{"formula": "bare Mo(110)", "case": "surface Mo atom (bonded to 10 Mo, and to 2 C and W of the adsorbate; level with the adsorbate-free surface's top heavy atom) beside the adsorbed product of the step W(CO)5* → W(CO)4* + CO* (earlier: W(CO)6 dissociates at its bond to CO), coverage 0.89 per nm²", "xc": "RPBE ΔSCF on r²SCAN+rVV10 geometries", "remark": "its lab check passed, but had no case like this; the product may have lower forms", "core-level Mo 3d5/2 binding energy (from the Fermi level, calibrated to one measured line) [eV]": 227.69, "core-level Mo 3d5/2 binding-energy shift (relative to the substrate's own line) [eV]": -0.21}